Simulation summary

We ran PET-OMAD-S (machine-learned potential) on a two-dimensional (2D) nanosheet of SnGeSSe (biaxially strained in plane by +4%) and found that its energy relative to the unstrained cell is 19.27 meV/atom and its mean in-plane stress, positive in tension is 1.582 N/m.